Calculated properties

fifth transition state in the aqueous cleavage of the Si-N bond of Si(NH2)F2-N(SiH3)2 (a cluster model of silicon nitride) by H3PO4 with H3O⁺, 3 further explicit waters, etchant at 1 mol/L, its parts already together, associative path; at this point: Si-N breaks
functional: ωB97M-V/SMD//B3LYP-D4
bond order (Wiberg) of the Si–N linkage to the departing fragment: 0.03
intrinsic atomic orbital partial charge on the central silicon atom: 1.97 e
q_IAO(leaving N): -1.19 e

amorphous In-Ga-Zn oxide (In:Ga:Zn = 3:1:2), Ga atom (neighbours O at 1.85, 1.87 and 1.89 Å; nearest metal Zn at 2.89 Å; 1.78 Å from the defect) with the most spin in its sphere at an O vacancy with one H 3.6 Å away (charge 0; as H on metal; the missing O was bonded to 3 In and 1 Ga; the metals nearest to the vacant site are Zn at 1.7 Å, Ga at 1.8 Å, In at 2.5 Å, Zn at 2.9 Å and Zn at 3.5 Å)
functional: r2SCAN
remark: a learned potential made the glass; this form is never the stable one in HSE06
local s spin magnetization inside the PAW sphere: 0.080 electrons
p spin population ρp inside the atom's PAW sphere: 0.092 electrons
d contribution to the atomic spin moment inside the PAW sphere: 0.011 electrons

β-silicon nitride (P63/m, No. 176), C_{N}–V_{N} pair, N sites: CN = 3 to Si, d_avg = 1.73 Å, and CN = 3 to Si, d_avg = 1.74 Å, M = 0 μB (q = 0), 1 μB (q = -1)
functional: r2SCAN
remark: such values missed their lab check
reorganization energy in charge state 0, from the optimized geometry of charge state -1: 1.06 eV
SHR in charge state 0, from the geometry of charge state -1: 38
effective phonon energy at charge 0, 0/-1 configuration coordinate: 23 meV
reorganization energy in charge state -1, from the optimized geometry of charge state 0: 1.50 eV
SHR in charge state -1, from the geometry of charge state 0: 40
effective phonon energy at charge -1, 0/-1 configuration coordinate: 33 meV

a parallel bilayer of CdI2-type ZnBr2 on SnS2 in AbC BcA stacking, sites lettered from the bottom, anions in capitals, strained to a common lattice
functional: LDA
remark: not checked against measurements
VBM relative to the vacuum level above: -6.794 eV
conduction band edge Ec relative to the vacuum level on the upper side: -5.353 eV

H-passivated Ge(111) surface with one H per top-layer Ge, ordered monolayer of the alkene C10H20 (Ge-H* + R-CH=CH2 → Ge-CH2CH2R*, R = octyl), molecules packed at 3.61 per nm², 1 to a cell
functional: optB88-vdW on rev-vdW-DF2 geometries
remark: this kind of calculation missed its lab check; such changes were mostly too negative
work function change upon coating (vacuum level shift, no band bending): -0.72 eV

gas-phase dissociative electron attachment e⁻ + MnCp(C2H4)(CO)2 → Mn(C2H4)(CO)2⁻ + Cp
functional: r²SCAN-D4//ωB97X-D3(BJ)
remark: not checked against measurements; the double hybrid and the other functionals disagree
thermodynamic threshold energy at 0 K: 2.48 eV

aluminum nitride, C_{N}–Ge_{Al} pair, charge +1, spin 1/2, about Cs symmetry, nucleus: Al with 3 N at 1.87 to 1.91 Å and 1 C at 1.97 Å, 1.97 Å from the atom with the most spin, mean of 2 alike
functional: r²SCAN on HSE06 geometries
remark: the isotropic part lacks core polarization
isotropic ²⁷Al HFCC: -18.5 MHz
b(²⁷Al) = (A∥ − A_iso)/2: 3.29 MHz

O interstitial close to the Ge(001)/HfO2 interface, 5.9 Å into the amorphous HfO2 from interface 1, the upper (001) face of Ge against HfO2, bonded to 3 Hf + 1 O at charge 0, bonded to 3 Hf at charge -2
functional: TASK
remark: one site in one model; shallow levels aren't counted; includes a wider rearrangement of the stack; the defect moves or rebonds away from this site; its depth differs with its charge
single stable charge state over the full range of EF in the Ge gap: -2 e

3C-silicon carbide, Cr_{C} defect, net charge +2 e, 2 unpaired e⁻, Cr relaxed off-site as in an interstitial-vacancy complex
functional: PBEsol (partly with r²SCAN force constants) + T-matrix
remark: not checked against measurements; the defect's scattering is probably a little low; a charged defect's resonance can depend on the cell's size; leaves out scattering by the defect's spin or reorientation; from a small supercell, whose images affect the defect strongly; the force constants are rough; sensitive to a small gap between the defect's levels
ν_res, lowest resonant scattering frequency of phonons, sharp or broad, from phase shifts: 3.1 THz

gaseous AlC8H23Si2, the monomer of Al3(CH2SiMe3)6H3 (CH2SiMe3 has SMILES C[Si](C)(C)[CH2-]), from the P21/c structure with 4 formula units per primitive unit cell, ordered representation of a disordered crystal
functional: rev-vdW-DF2
μ: 0.84 D

cubic diamond (carbon), Be_{C}–Be_{C} pair, charge +1, spin 1/2, about Cs symmetry, nucleus: C with 3 C at 1.50 to 1.57 Å and 1 Be at 1.60 Å, 4.06 Å from the atom with the most spin
functional: r²SCAN on HSE06 geometries
remark: in a test radical the isotropic part was over 25% off the all-electron value
isotropic HFCC for ¹³C: 26.7 MHz
¹³C anisotropic hyperfine parameter b (A∥ = a + 2b): 10.3 MHz

thermal ALD of Al3Sc on Al/Sc-terminated Al3Sc(111) from Sc(MeCp)3, then Al(CH3)2Cl, then H2, doses: 10 Pa for 2 s then 100 Pa for 10 s then 100 Pa for 10 s, with 5 s purges
functional: a mean-field microkinetic model on RPBE//rev-vdW-DF2 (worse than guessing on published processes)
remark: this model missed its lab check; growth from the precursor alone may be false; the precursor already loosens a ligand as it lands; the model has no sink for the precursor's carbon, so any that stays limits growth; no growth of Al3Sc, with solid C favoured; that may be false, as this functional puts deposition too far uphill; the co-reactant alone keeps depositing its own metal
net Al growth per cycle at 300 °C: -0.096 atoms/nm²
net Sc growth per cycle at 300 °C: -0.032 atoms/nm²

monoclinic gallium(III) oxide, Mg_{Ga}–Zn_{Ga} pair, charge -1, spin 1/2, on the Ga site with 4 O at a mean 1.84 Å and the Ga site with 6 O at a mean 2.00 Å, about C1 symmetry, nucleus: O with 1 Ga at 1.88 Å, 1 Zn at 1.99 Å and 1 Mg at 2.07 Å, with the most spin
functional: HSE06
p contribution to the site's PAW-sphere spin magnetisation: 0.658 electrons

hydroxylated monoclinic HfO2(-111), with 2.3 terminal OH and 2.3 bridging OH per nm², Zr atom (in C7H11NZr; bonded to N and 5 C, and to 4 O of the surface) of the adsorbed product of the step O-H* + O-Zr(C5H5)(NMe2)2* → (O)2Zr(C5H5)(NMe2)* + HNMe2 (earlier: ZrCp(NMe2)3 binds at O-H and loses NMe2 as HNMe2), coverage 0.76 per nm²
functional: r²SCAN+rVV10
remark: the product may have lower forms
Zr–N bond length: 2.29 Å
Zr-C bond length (min): 2.52 Å
length of the longest zirconium–carbon bond: 2.57 Å
shortest Zr(adsorbate)–O(surface) bond length: 1.93 Å
longest Zr–O bond length to the surface: 2.61 Å
vertical position with respect to the top non-H surface atom prior to adsorption: 0.5 Å

gas-phase silylation Ni(Me-amd)2 + SiH4 → Ni(Me-amd)(SiH3) + HMe-amd, HMe-amd: N,N'-dimethylacetamidine, Me-amd: N,N'-dimethylacetamidinate
functional: transition-state theory with Eckart tunneling on PBE0-D3(BJ)//ωB97X-D3(BJ)
remark: not checked against measurements; needs a change of spin, so may be far slower
log10 of the HPL rate coefficient (cm³ molecule⁻¹ s⁻¹) on the triplet PES at 100 °C: -21.1
log10 of the HPL rate coefficient (cm³ molecule⁻¹ s⁻¹) on the triplet PES at 200 °C: -19.1
log10 of the HPL rate coefficient (cm³ molecule⁻¹ s⁻¹) on the triplet PES at 300 °C: -17.8
log10 of the HPL rate coefficient (cm³ molecule⁻¹ s⁻¹) on the triplet PES at 400 °C: -16.8

amorphous In-Ga-Zn-O (In:Ga:Zn = 2:1:2), O atom (bonded to 2 In and 1 Ga; 3.27 Å from the defect) at an O vacancy with one H 2.2 Å away (charge -1; as H on metal; the missing O was bonded to 1 In and 3 Zn; the metals nearest to the vacant site are Zn at 1.5 Å, In at 1.9 Å, Zn at 2.4 Å, Zn at 2.5 Å and Zn at 3.7 Å)
functional: LAK on r²SCAN geometries
remark: such values missed their lab check; a learned potential made the glass; metals trap two of the electrons, and in HSE06 such forms are almost never as stable as charge +1
nuclear quadrupole coupling constant C_Q of ¹⁷O: 4.17 MHz

InGaZnO4 (amorphous, low density, 5.24 g/cm³), Ga atom (bonded to 4 O; 3.44 Å from the defect) at interstitial H (charge -1; as a hydroxyl; nearest metals Zn at 2.6 Å, In at 2.7 Å, Ga at 3.4 Å, Ga at 3.5 Å and Zn at 3.6 Å)
functional: HSE06 on r²SCAN geometries
remark: such values missed their lab check; a learned potential made the glass; metals trap two of the electrons, and in HSE06 such forms are almost never as stable as charge +1; includes a lasting rearrangement of the glass; the sign means little, as η is near 1
nuclear quadrupole coupling constant C_Q of ⁷¹Ga: 18.6 MHz

reaction CH4* → CH3* + H* on Al-terminated γ-TiAl(110) precovered with 10.2 CH3 per nm², cell cross-section 1.37 nm^2
functional: rev-vdW-DF2
remark: this method missed its lab check on clean surfaces' barriers; the layer has a lower arrangement that the search missed; the surface itself rearranges; counts from the reactant's rearranged layer; may include a further rebuilding of the surface
transition-state level on the energy profile, with the gas-phase reactant as zero: 2.12 eV
transition-state energy relative to that on the clean surface, both referenced to the gas phase: 0.74 eV

bare Ir(111) substrate, ordered monolayer of the phosphonic acid C6H7O3P (R-PO(OH)2 → RPO3* + H2, R = phenyl)
functional: rev-vdW-DF2
remark: this kind of calculation missed its lab check
packing density with the lowest energy per molecule among 3.93, 4.49 and 5.24: 5.24 molecules/nm²

a-GaZnO (Ga:Zn = 1:2), O atom (bonded to 4 Zn at 1.85 to 2.48 Å), quenched structure 4, no defects
functional: r²SCAN with semicore states
remark: such values missed their lab check; a learned potential made the glass
nuclear quadrupole coupling constant C_Q of ¹⁷O: 3.22 MHz

gas-phase reaction Si(OCH3)3(CH2CH2CH3) + SiCl(OSiH3)3 → SiCl(OCH3)2(CH2CH2CH3) + Si(OCH3)(OSiH3)3, second reactant: a molecular model of a chloride; surface modeled: silica
functional: ωB97X-D3(BJ)
d(Si–Cl) of the new bond in the first product: 2.07 Å
MBO(Si–Cl) for the new bond in the first product: 1.10
q_Hirshfeld(Si) in product 1: 0.47 e
Si–O internuclear separation for the new bond in the second-listed product: 1.62 Å
MBO of the newly formed Si–O bond in product 2: 1.24
partial atomic charge (Hirshfeld) of the reaction-center Si in product 2: 0.60 e

the reaction MoBr4* → MoBr3* + Br* on Si-terminated Mo5Si3(110)
functional: RPBE//rev-vdW-DF2
remark: this method puts whole depositions too far uphill
ΔE of reaction with adsorbates at infinite separation: -1.96 eV

luzonite Ga3AlAs4 (P-43m), Ge on As's site, an ordered alloy
functional: DD-RSH-CAM
remark: may be too deep; this method missed its lab check
acceptor level (0/−) above Ev: 0.35 eV
acceptor level (0/−) below Ec: 1.55 eV

baddeleyite (zirconium dioxide), substitutional vanadium on the Zr site, overall spin moment 0 μB when the defect charge is +1, 1 μB when it is 0
functional: HISS
remark: the host also self-traps holes; such values missed their lab check
emission FWHM at 0 K for hole capture in charge state 0: 0.50 eV